We ran PET-OMAD-S+D3(BJ) (machine-learned potential) on Hf2S3Se (Cm) and found that its ΔE_f is -1.61 eV/atom.